DFT results

alpha-V2O5 (100) surface (space group Pmmn), 8.8 Å slab by HISS (remark: doubtful: it includes the strain energy of another functional's geometry) => surface energy 0.80 J/m²
Fe2Zr2CSi2 (space group C2/m), (100) surface, 11.9 Å film by GGA-PBEsol => surface energy 3.02 J/m²
ScY2Mg (110) surface (space group P4/mmm), 5.0 Å slab by GGA-PBEsol => surface energy 1.03 J/m²
MgBa2As2 (100) surface (space group Cmc2_1), 6.8 Å slab by r²SCAN => surface energy 0.87 J/m²